At the r²SCAN with spin–orbit coupling level, mobile electrons in Li₄NH [#88] shows a (PF/τ)_max (300 K) of 19 ×10¹⁰ W/(m K² s), a (PF/τ)_max (600 K) of 43 ×10¹⁰ W/(m K² s) and a (PF/τ)_max (900 K) of 67 ×10¹⁰ W/(m K² s).